{"compound": "Cu5NiSn2", "space_group": "Pmm2", "system": "+1.2% uniaxial strain along [001]", "method": "DFT-LDA", "remark": "doubtful", "strain energy per atom [meV/atom]": 0.411}
{"compound": "Nb2CrSe4", "space_group": "C2/m, no. 12", "system": "-1% uniaxial strain parallel to [100]", "method": "SevenNet-0 (machine-learned potential)", "strain energy per atom [meV/atom]": 0.448, "uniaxial tensile stress (negative in compression) [GPa]": -0.748}